First-principles data

## MgNiO2 (Pmmm), -4.5% uniaxial strain along [001]
r2SCAN+SOC results
calculated band-gap energy: 2.31 eV

## TiNi2Si2 (I4/mmm)
PET-OMat-S (machine-learned potential) results
bulk modulus B: 163 GPa

## Ca3Nb2O8 (C2/m)
r²SCAN results
cell volume per atom: 14.6 A^3/atom

## HfVGe2 (Imm2)
HSE03 results
remark: doubtful: it relaxed to a cell whose proportions differ from the given one's by over 8%
calculated band-gap energy: 0.00 eV

## SrAg2Zn (R3m)
r²SCAN results
ρλ figure of merit for basal-plane transport: 10.86 10⁻¹⁶ Ω m²
bulk resistivity × MFP, c direction: 27.56 10⁻¹⁶ Ω m²

## ordered SnS0.2Se0.8 (C2/m)
DFT-LDA results
calculated band-gap energy: 0.00 eV

## CaLiSn (I4/mmm)
r²SCAN results
lowest optical-branch frequency at the BZ center (negative for an imaginary mode): 67.66 cm-1

## ordered SrAuAs0.5P0.5 (Amm2)
HISS results
remark: doubtful: it includes the strain energy of another functional's geometry
energy relative to the composition-weighted average of SrAuP and SrAuAs in their Cmc21 forms: 1.657 meV/atom

## TaNb2S2Se4 (P3m1), on the lattice of TaPt2S2Se4
optB88-vdW results
D(E) averaged from about 0.2 eV below to about 0.2 eV above EF: 0.792 states/eV per atom

## MgTiF6 (Fm-3m), on the lattice of MgZrF6
HSE results
calculated band-gap energy: 6.58 eV

## BaLaNO (R3m)
SCAN+rVV10 results
E_form: -2.23 eV per atom

## AlBNP (P3m1), -1% uniaxial strain along [1-100]
PET-MAD-S 1.6 (machine-learned potential) results
directionally averaged lattice thermal conductivity κL at 300 K: 202.7 W/(m·K)
lattice thermal conductivity κ⊥ (normal to c) at 300 K: 236.4 W/(m·K)
c-axis lattice thermal conductivity at 300 K: 135.2 W/(m·K)
directionally averaged lattice thermal conductivity at 300 K without isotope scattering: 207.7 W/(m·K)

## RbPTe3 (Immm)
GGA-PBEsol results
D(E) averaged from about 0.2 eV below to about 0.2 eV above EF: 0.402 states/eV per atom

## CuAl (Pmma), on the lattice of AgAl
DFT-LDA results
D(E) averaged from about 0.4 eV below to about 0.4 eV above EF: 0.282 states/eV per atom
maximum phonon frequency at Γ (simulation cell): 192.6 cm-1

## LaOF (F-43m)
B1WC results
lowest optical-branch frequency at the BZ center (negative for an imaginary mode): 243.1 cm-1

## ZrV2C2 (R-3m)
GGA-PBEsol results
bulk modulus B: 218 GPa

## La2Ru4ZnSn3 (P-4m2)
MS1 results
D(E) averaged from about 0.2 eV below to about 0.2 eV above EF: 0.454 states/eV per atom

## ordered Ga0.2Al0.8As0.6P0.4 (R3m)
PET-OMAD-S (machine-learned potential) results
G_Hill: 37.95 GPa
polycrystalline Young's modulus (Hill): 96.91 GPa
c11: 131.1 GPa
c12: 47.11 GPa
c13: 38.72 GPa
c33: 139.4 GPa

## Co2HfSi2 (I4/mmm), +2% biaxial strain in the (110) plane
HLE17 results
calculated band-gap energy: 0.00 eV

## NbPd2 (Immm)
DFT-LDA results
D(E) averaged from about 0.2 eV below to about 0.2 eV above EF: 0.591 states/eV per atom
mean Fermi speed: 5.753 10⁵ m/s

## ordered Hf2In0.5Ga0.5C (P-6m2)
HSE results
lowest optical-branch frequency at the BZ center (negative for an imaginary mode): 50.73 cm-1

## ZrWCoSi2 (I-4m2), +3% biaxial strain in the (110) plane
r2SCAN+rVV10 results
cell volume per atom: 15.8 A^3/atom

## CdZn3Te4 (P-4m2), -1.6% biaxial strain in the (001) plane
GGA-PBEsol results
cell volume per atom: 29.0 A^3/atom

## Nb5Al3 (Cmmm), on the lattice of Nb5In3
rSCAN results
D(E) averaged from about 0.2 eV below to about 0.2 eV above EF: 0.679 states/eV per atom

## InCu4Sn (F-43m)
GGA-PBEsol results
lowest optical-branch frequency at the BZ center (negative for an imaginary mode): 56.46 cm-1
electron-phonon interaction constant lambda: 0.274
electron mean free path at 300 K: 15.96 nm

## InAlO3 (R-3), on the lattice of GaAlO3
HSE results
calculated band-gap energy: 5.50 eV

## CdHgS2 (P-4m2), 3 + 3 superlattice
GGA-PBEsol results
remark: doubtful: the gap is so narrow that the bands may be crossed or inverted
calculated band-gap energy: 0.12 eV

## SrLaPSe (R3m)
PET-MAD-S 1.6 (machine-learned potential) results
c44: 40.01 GPa
Voigt-Reuss-Hill Poisson ratio ν_VRH: 0.231
polycrystalline longitudinal elastic wave velocity vl: 4.523 km s⁻¹
transverse sound velocity vt of the polycrystalline aggregate: 2.676 km s⁻¹
elastic-constant Debye temperature TD: 285.8 K

## Pd2CuIn (I4/mmm)
HSE12 results
lowest optical-branch frequency at the BZ center (negative for an imaginary mode): 120.2 cm-1

## CsRbMgSe2 (I-4m2)
r2SCAN+rVV10 results
E_form: -1.00 eV per atom

## Be2Cd2ZnTe5 (R3m)
GGA-PBEsol results
hole effective mass mh* harmonically averaged over directions: 0.271 m0

## Sr3Ti2GeO9 (P-3m1)
HSE results
E_form: -2.96 eV per atom